Calculated properties

r²SCAN+rVV10 gives the reaction Mo(NMe2)4 → C8H23MoN4* + H* (by C-H scission; Mo(NMe2)4 = tetrakis(dimethylamido)molybdenum) at a full inhibitor layer of butanethiol (bound by BuSH → C4H9* + S* + ½ H2; 2.7 per nm²) on clean W(110) (1.48 nm² supercell) an atoms-in-molecules (AIM) charge of the reacting W atom at the transition state of 0.31 e, an atoms-in-molecules (AIM) charge of the reacting C atom at the transition state of 0.54 e and an atoms-in-molecules (AIM) charge of the reacting H atom at the transition state of -0.29 e.